First-principles data

A P-on-C substitution (P(C)) in magnesium iron carbide (MgFe₃C) (R3̄m) (1 in every 7 substituted) was studied in r2SCAN meta-GGA, where its density of states N(E) averaged over approximately EF ± 0.4 eV equals 0.652 states/eV per atom, its DOS spin polarization near EF equals -51.54 %, its total spin magnetic moment of the cell equals 50.91 μ_B and its maximum site-projected spin moment equals 2.533 μ_B.